Simulation summary

Crystal	System	Theory	Remark	29Si isotropic hyperfine interaction at the main spin-bearing atom, charge state +1 [MHz]
Si vacancy near the interface of a HfO$_{2}$/SiO$_{2}$ stack on Si(110)	SiO$_{2}$/Si(110) interface 1 at the upper face of the Si, 6.5 Å deep in Si, site with Si coordination number 4	HSE06	one site in one model; this method missed its lab check	-218.0